Computed values

When La2Pd3AuGa4 (space group P-4m2) is calculated with HLE17, the electronic DOS in a window of about ±0.4 eV centered on the Fermi energy is 1.217 states/eV per atom.
We ran rev-vdW-DF2 on the Mg2Ir3Sb(10-10) surface (space group P-3m1) (t_film = 11.5 Å) and found that its work function φ is 4.50 eV.
We ran r2SCAN on Cu(i) (q = 0) in Ca2Pt7CuP3 (space group I-4m2) (26-atom cell, chemical potentials of the pure elements) and found that its ΔEf is 0.68 eV.
We ran r2SCAN on Hf3Ta4C7 (space group C2/m) and found that its electronic DOS in a window of about ±0.4 eV centered on the Fermi energy is 0.226 states/eV per atom.
We ran PBEsol+SOC on the (001) surface of GdNbO4 (space group I41/a) (5.5 Å film) and found that its highest spin moment of any atom is 6.738 μ_B and its largest single-atom μ_orb (magnitude) is 0.020 μ_B.
When Hf2CN (space group Pmm2) is calculated with PBEsol, the electronic DOS in a window of about ±0.4 eV centered on the Fermi energy is 0.205 states/eV per atom.
We ran r2SCAN on KLaTa2O6 (space group Fm-3m) and found that its cell parameter a is 8.050 Å.
We ran vdW-DF-cx on Mg2Cu3Ge (space group R-3m) and found that its electronic DOS in a window of about ±0.4 eV centered on the Fermi energy is 0.258 states/eV per atom.
When Y3PBi2 (space group P-3m1) is calculated with PET-OMAD-S (machine-learned potential), the C44 is 55.95 GPa, the VRH Poisson's ratio is 0.268, the polycrystalline P-wave velocity is 4.012 km/s, the polycrystalline shear wave velocity is 2.261 km/s and the θD from elastic constants is 248.9 K.
We ran r2SCAN on CoTeO3 (space group Pnma) (remark: not the ground state) and found that its mean atomic volume is 12.0 Å³ per atom.
We ran SCAN+rVV10 on P(i) (q = 0) in In2AlP3 (space group C222) (24-atom cell, chemical potentials of the pure elements) (remark: doubtful: it includes the strain energy of another functional's geometry) and found that its ΔEf is 3.36 eV.
We ran BEEF-vdW on Pd(Rh) in NbRhNi4 (space group F-43m) (1 out of 4) and found that its substitutional energy is -0.13 eV.